Simulation summary

formula; case; functional; remark; initial-state Zr 3d binding-energy shift from the perfect crystal (one atom 3.0 Å from the defect's centre) [eV]; initial-state Zr 3d binding-energy shift from the perfect crystal (one atom 3.1 Å from the defect's centre) [eV]; initial-state Zr 3d binding-energy shift from the perfect crystal (one atom 4.3 Å from the defect's centre) [eV]; initial-state Zr 3d binding-energy shift from the perfect crystal (one atom 4.7 Å from the defect's centre) [eV]
monoclinic zirconium oxide; pair made of a Ti substitutional on Zr and a La substitutional on Zr, charge -1; r2SCAN; such values missed their lab check, which had only other elements; -0.31; -0.16; -0.29; -0.34